Computed values

At the DFT-r2SCAN level, Ba6O3NF2 in C2/m shows an elastic tensor component C11 of 100 GPa, an elastic tensor component C12 of 40.0 GPa, an elastic tensor component C13 of 44.9 GPa, an elastic tensor component C22 of 102 GPa, an elastic tensor component C23 of 44.9 GPa and an elastic tensor component C33 of 102 GPa. According to DFT-r2SCAN, HfNbMnFe in F-43m has a volume of 15 Å3/atom. At the DFT-r2SCAN level, AlB6Cr2 in P6/mmm shows an intensity reflection coefficient at 450 nm of 48 %, an intensity reflection coefficient at 550 nm of 52 %, an intensity reflection coefficient at 633 nm of 49 % and an intensity reflection coefficient at 650 nm of 49 %. According to DFT-r2SCAN, CaYPtGa in Amm2 has an Y 4d PDOS per atom integrated over occupied states of 2.0, an occupied Y 4d band centre relative to E_F of -2.27 eV, a Pt 5d PDOS per atom integrated over occupied states of 9.1, an occupied Pt 5d band centre relative to E_F of -3.46 eV, a Ga 4s PDOS per atom integrated over occupied states of 1.5 and an occupied Ga 4s band centre relative to E_F of -6.29 eV. At the DFT-r2SCAN level, Al4Ca2Pt3Zn in P-4m2 shows an elastic tensor component C11 of 129 GPa, an elastic tensor component C12 of 70.9 GPa, an elastic tensor component C13 of 96.7 GPa, an elastic tensor component C33 of 147 GPa, an elastic tensor component C44 of 29.8 GPa and an elastic tensor component C66 of 29.5 GPa. At the DFT-r2SCAN level, the 119Sn Mössbauer spectrum of MgCr2SnSe6 in R3 shows a Sn isomer shift δ (vs. CaSnO3 or SnO2) of 1.58 mm/s, a Sn quadrupole splitting of -0.19 mm/s, an electric field gradient (EFG) V_zz at tin nuclei of 2.30 ×10²¹ V/m² and a (V_xx − V_yy)/V_zz at the Sn site of 0.00. According to r2SCAN+rVV10, Cd2P2Se6 in R-3 has a shear modulus G of 16.4 GPa, a tensile modulus of 41.2 GPa, a ν of 0.26, a theoretical density of 5.09 g/cc, a bulk modulus of 23.3 GPa and a universal elastic anisotropy (A_U) of 2.6. Measurements on it find a density of 5.03 g/cm³ (rhombohedral, experimental). According to DFT-HSE06, Y3AlVS7 in P63 has a calculated smallest valence-to-conduction band separation at the same k-point of 2.44 eV. According to DFT-r2SCAN, AuBaCa2Sr in P4/mmm has a L* of 76, a CIELAB a* (+ red, − green) of 8, a b* (CIELAB color) of -3 and a colour coordinate C* (CIELAB) of 9. According to DFT-r2SCAN, BaN3PuSr in C2/c has a shortest Pu–N bond length of 2.13 Å, a shortest Sr–N bond length of 2.51 Å and a shortest Ba–N bond length of 3.04 Å. At the DFT-r2SCAN level, Ge4Pd2Y3 in C2/m shows a Ge 4p PDOS per atom integrated over occupied states of 2.9 and an occupied Ge 4p band centre relative to E_F of -2.99 eV. According to r2SCAN shifted to the HSE06 gap, B15Bi2K7O30Sr in R32 has a direct-transition absorption onset at α = 1 × 10⁴ cm⁻¹ of 5.36 eV, a calculated absorption edge offset above E_g of 0.58 eV, a direct-transition absorption onset at α = 10 × 10⁴ cm⁻¹ of 5.43 eV, a direct absorption coefficient at 589 nm of 0.00 per μm and a maximum theoretical PV efficiency for a 0.5-micrometer-thick absorber (direct absorption only) of 0.0 %. According to DFT-r2SCAN, CaIrMg4 in Pmma has a free-carrier plasma frequency of 3.84 eV, an rms band velocity at the Fermi level of 5.03 ×10⁵ m/s, a figure of merit ρ_0λ of 18.7 ×10⁻¹⁶ Ω m², a lowest Drude plasma frequency of 2.92 eV, a maximum plasma frequency of 4.28 eV and a ρ_0λ along the best axis of 15.5 ×10⁻¹⁶ Ω m². According to r2SCAN shifted to the HSE06 gap, AgLaOSe in P4/nmm has a calculated absorption edge offset above E_g of 0.05 eV, a direct-transition absorption onset at α = 10 × 10⁴ cm⁻¹ of 3.23 eV, a direct absorption coefficient at 589 nm of 0.00 per μm and a maximum theoretical PV efficiency for a 0.5-micrometer-thick absorber (direct absorption only) of 17.0 %. At the DFT-HSE06 level, BaPt2S3 in P41212 shows a calculated smallest valence-to-conduction band separation at the same k-point of 2.38 eV, a calculated fundamental gap including spin–orbit effects of 2.30 eV and a calculated minimum direct band gap with spin-orbit coupling of 2.38 eV. At the DFT-r2SCAN level, B2Co2Ta in P21/m shows a N(E_F) with SOC of 0.46 per eV per atom and a cohesive energy including spin-orbit coupling of 6.26 eV/atom. According to DFT-r2SCAN, B2Mo2Ti in P4/mbm has a minimum B–B interatomic distance of 1.86 Å, a shortest Mo–B bond length of 2.36 Å and a shortest Ti–B bond length of 2.42 Å. According to DFT-r2SCAN, Chevrel phase LiMo6Se8 in R-3 has a free-carrier plasma frequency of 1.39 eV, an rms band velocity at the Fermi level of 1.46 ×10⁵ m/s, a figure of merit ρ_0λ of 43.9 ×10⁻¹⁶ Ω m², a lowest Drude plasma frequency of 1.21 eV, a maximum plasma frequency of 1.47 eV and a ρ_0λ along the best axis of 42.3 ×10⁻¹⁶ Ω m². At the DFT-r2SCAN level, MnNa2Se6Ti2 in C2/m shows a volume of 23 Å3/atom. At the DFT-r2SCAN level, C2LaNi in Amm2 shows a width of the photon-energy range with hyperbolic dispersion of 0.17 eV and an interband ε_2 averaged over 800–2500 nm of 7.5. At the r2SCAN+U level, CoEr2O14S2Te2 in P-1 shows an elastic tensor component C24 of 1.5 GPa, an elastic tensor component C25 of -11.4 GPa, an elastic tensor component C26 of -3.5 GPa, an elastic tensor component C34 of 9.1 GPa, an elastic tensor component C35 of -4.1 GPa and an elastic tensor component C36 of 11.6 GPa. At the DFT-r2SCAN level, InMg2Sc3 in P4/mmm shows an average Bader charge of Sc of 1.08 e, an average Bader charge of Mg of -0.67 e and an average Bader charge of In of -1.90 e. According to r2SCAN+U, O12PuRb4U3 in C2/m has a Pu 6d PDOS per atom integrated over occupied states of 1.4, an occupied Pu 6d band center relative to the valence band maximum of -3.52 eV, a Pu 5f PDOS per atom integrated over occupied states of 4.8, an occupied Pu 5f band center relative to the valence band maximum of -1.65 eV, an O 2p PDOS per atom integrated over occupied states of 4.7 and an occupied O 2p band center relative to the valence band maximum of -2.71 eV. According to DFT-r2SCAN, AgKNpS3 in Cmcm has an unsigned on-site spin magnetic moment (Np, w/ SOC) of 2.84 Bohr magnetons and a spin contribution to the total magnetic moment with SOC of 2.88 μB per formula unit. According to DFT-r2SCAN, Ca5V3O12Cl in P63/m has a compression modulus of 74 GPa. At the DFT-r2SCAN level, Al16Pd7Ti6 in Fm-3m shows a shear modulus G of 75.7 GPa, a tensile modulus of 192 GPa, a ν of 0.27, a theoretical density of 5.42 g/cc, a bulk modulus of 136 GPa and a universal elastic anisotropy (A_U) of 0.26. According to DFT-r2SCAN, Ga2PRh5 in Pbam has a L* of 80, a CIELAB a* (+ red, − green) of -2, a b* (CIELAB color) of 3 and a colour coordinate C* (CIELAB) of 3. According to DFT-r2SCAN, Al4CuNi5 in P4/mmm has an intensity reflection coefficient at 450 nm of 42 %, an intensity reflection coefficient at 550 nm of 47 %, an intensity reflection coefficient at 633 nm of 56 % and an intensity reflection coefficient at 650 nm of 57 %. According to r2SCAN+rVV10, GeInTe3 in R-3 has an In 5s PDOS per atom integrated over occupied states of 1.1, an occupied In 5s band center relative to the valence band maximum of -5.48 eV, an In 5p PDOS per atom integrated over occupied states of 1.8, a Ge 4s PDOS per atom integrated over occupied states of 1.4, an occupied Ge 4s band center relative to the valence band maximum of -9.09 eV and a Ge 4p PDOS per atom integrated over occupied states of 2.5. At the r2SCAN+rVV10 level, C10H9ClN2O in P-1 shows an effective mass of holes at an angle of 15° to [1−10] of 9.3 m_0, an effective mass of holes at an angle of 2° to [110] of 11 m_0 and an out-of-plane hole effective mass (⊥ ab) of 22 m_0. At the DFT-r2SCAN level, AuRhZn6 in Fmmm shows an average volume of rhodium atoms by Bader partitioning of 17.4 Å³, an average volume of gold atoms by Bader partitioning of 19.6 Å³ and an average volume of zinc atoms by Bader partitioning of 12.9 Å³. According to DFT-r2SCAN, Cu6HfSi2 in P4/mmm has a Hf 5d PDOS per atom integrated over occupied states of 3.3, an occupied Hf 5d band centre relative to E_F of -3.02 eV, a Cu 3d PDOS per atom integrated over occupied states of 9.7, an occupied Cu 3d band centre relative to E_F of -3.43 eV, a Si 3p PDOS per atom integrated over occupied states of 3.2 and an occupied Si 3p band centre relative to E_F of -4.57 eV.